When Ti5N4 (space group I4/m) is calculated with a learned potential, Reuss's bound at 300 K, on a structure that the potential relaxed and DFT didn't, the Reuss bulk modulus at 300 K from a machine-learning interatomic potential is 237.4 GPa.

When NiCu4Ge (space group P21/m) is calculated with r²SCAN, the cell volume per atom is 11.7 Å^3/atom.